{"formula": "CsK3BeBi2", "sg": "R3m", "xc": "PBEsol", "directional harmonic mean hole mass ⟨1/mh*⟩⁻¹ [mₑ]": 1.724, "isotropic shear modulus μ (Hill approximation) [GPa]": 5.84, "E_VRH [GPa]": 15.09, "highest zone-center phonon frequency of the computed cell [1/cm]": 649.7, "alloy formation enthalpy from the R-3m parent compounds Cs4BeBi2 and K4BeBi2 [meV atom⁻¹]": 9.412, "polycrystalline Poisson's ratio ν (Hill average)": 0.291}
{"formula": "GaPSiSe", "sg": "No. 156", "xc": "MGGAC", "directional harmonic mean hole mass ⟨1/mh*⟩⁻¹ [mₑ]": 0.424}